Simulation summary

When a (100) slab of tetragonal RhLaGeO (P4/nmm, no. 129) (4.1 Å thick film) is calculated with PBEsol (remark: doubtful), the work function φ is 4.25 eV. When a (100) slab of monoclinic Ni3Fe7 (C2/m, no. 12) (6.3 Å thick film) is calculated with HSE06, the average DOS within approximately ±0.2 eV of the Fermi level is 0.369 states/eV per atom and the largest local spin magnetic moment μ_spin is 3.373 μB. When Ba3RaF8 (Pm-3m) is calculated with r2SCAN, the atomic volume is 20.3 Å^3/atom. We ran HSE06 on monoclinic Ag2Ca3Ba2 (C2/m, no. 12) and found that its calculated VBM–CBM gap is 0.00 eV. We ran PBEsol on a (100) slab of orthorhombic Ag3PSe4 (Pmn21, no. 31) (11.8 Å thick film) and found that its E_vac − E_VBM is 5.10 eV. We ran LDA on monoclinic Ga2AlWHf2 (C2/m, no. 12) (remark: doubtful: it includes the strain energy of another functional's geometry) and found that its mixing enthalpy with respect to R-3m Hf2WAl3 and R-3m Hf2WGa3 is -6.433 meV per atom. When monoclinic Sb2TeSe2 (C2/m, no. 12) is calculated with r2SCANh (remark: doubtful: it includes the strain energy of another functional's geometry), the mixing enthalpy with respect to R-3m Sb2Te3 and R-3m Sb2Se3 is -5.158 meV per atom. When a neutral Mn vacancy (next to 6 Mn, 4 Ta and 4 V) in TaV2Mn3 (P4/mmm) (24-atom cell, from the pure elements) is calculated with r2SCAN, the E_form is 2.12 eV. We ran r2SCAN-L on Ga replacing Al (next to 3 Al and 5 Au) in orthorhombic Al5Au5Sr2 (Pmmm, no. 47) (1 of 10 replaced) (remark: doubtful: it includes the strain energy of another functional's geometry) and found that its substitution energy is 0.22 eV. When tetragonal Ga6ScLa (P4/mmm, no. 123) is calculated with BEEF-vdW, the average DOS within approximately ±0.4 eV of the Fermi level is 0.458 states/eV per atom. When a neutral Pb-on-Te antisite in Pb4S3Te (Amm2) (32-atom cell) is calculated with r2SCAN, the mean radial shift ⟨Δr⟩ of the defect's first neighbours (negative if inward) is -0.004 Å and the maximum host-atom displacement is 0.052 Å. We ran HSE06 on orthorhombic Ni5Mo (Cmmm, no. 65) and found that its calculated VBM–CBM gap is 0.00 eV. We ran r2SCAN on a (001) slab of orthorhombic In2Au8Ge (Immm, no. 71) (5.9 Å thick film) (remark: doubtful) and found that its average DOS within approximately ±0.2 eV of the Fermi level is 0.320 states/eV per atom. We ran HISS on trigonal Pb2MgS3 (P-3m1, no. 164) and found that its calculated Eg^dir is 1.625 eV and its harmonic average of the effective mass of holes over crystal directions is 0.241 mₑ. When a (11-20) slab of rhombohedral MoTa2HfC3 (R3m, no. 160) (7.8 Å thick film) is calculated with HSE06, the calculated VBM–CBM gap is 0.00 eV. We ran sX-LDA on Co replacing Cu in orthorhombic Cu2SrO3 (Cmmm, no. 65) (doped with 12.5% cobalt) and found that its total magnetization of the cell is 2 μB and its largest local spin magnetic moment μ_spin is 2.790 μB.